Calculated properties

Formula, Space group, Case, Theory, Result, experiment
Ta2Pd, Fmmm, -, r2SCAN, lowest optical phonon at the zone centre (negative if imaginary) 85.66 cm⁻¹, -
TaRu3, P63/mmc, -, SevenNet-l3i5 (machine-learned potential), lowest optical phonon at the zone centre (negative if imaginary) 34.19 cm⁻¹, -
tetragonal Ir-Rh-Cu compound Ir2RhCu, "P4mm, tetragonal", -, PET-OMat-S (machine-learned potential), lowest optical phonon at the zone centre (negative if imaginary) 119.6 cm⁻¹, -
CaCl2-type germania, -, pressure: 4.5 GPa, MACE-MPA-0 (machine-learned potential), lowest optical phonon at the zone centre (negative if imaginary) 154.1 cm⁻¹, -
PdAu3, I4/mmm, -, r2SCAN, lowest optical phonon at the zone centre (negative if imaginary) 86.21 cm⁻¹; resistivity from phonons at 300 K (in the basal plane) 2.609 μΩ cm; resistivity from phonons at 300 K (along c) 2.348 μΩ cm; electron-phonon coupling constant λ 0.128; electrons' mean free path at 300 K 44.33 nm, -
tetrarooseveltite (bismuth arsenate), -, "(110) biaxial strain, ε = -0.5%", r2SCAN, lowest optical phonon at the zone centre (negative if imaginary) 77.59 cm⁻¹; mean electronic relative permittivity 4.971; long-wavelength refractive index (mean over directions) 2.230, "unstrained BiAsO4 (β, I41/a): refractive index = 2.2 (at 589 nm, only one index listed)"
tetragonal Rh-Pt-Au-Zn compound Rh3Pt3Au2Zn4, "I4/mmm, tetragonal", uniaxially strained by -2.4% along [001], r2SCAN, lowest optical phonon at the zone centre (negative if imaginary) 67.83 cm⁻¹, -
orthorhombic GaAl2BSb4, "Pmm2, orthorhombic", -, BEEF-vdW, lowest optical phonon at the zone centre (negative if imaginary) 40.51 cm⁻¹, -
tetragonal Sr-Au-Zn-Sn compound SrAuZn2Sn, "I4mm, tetragonal", -, PET-MAD-S 1.6 (machine-learned potential), lowest optical phonon at the zone centre (negative if imaginary) 48.57 cm⁻¹, -
orthorhombic Nb-Au-Li compound NbAuLi, "Cmme, orthorhombic", pressure: 12 GPa, r2SCAN, lowest optical phonon at the zone centre (negative if imaginary) 52.34 cm⁻¹, -
cubic Ti-Cu-Al compound TiCuAl2, "Fm-3m, cubic", -, N12, lowest optical phonon at the zone centre (negative if imaginary) 183.6 cm⁻¹, -
rhombohedral Hg7Se2Te5, "R3m, rhombohedral", -, Stillinger-Weber (force field), lowest optical phonon at the zone centre (negative if imaginary) 16.44 cm⁻¹, -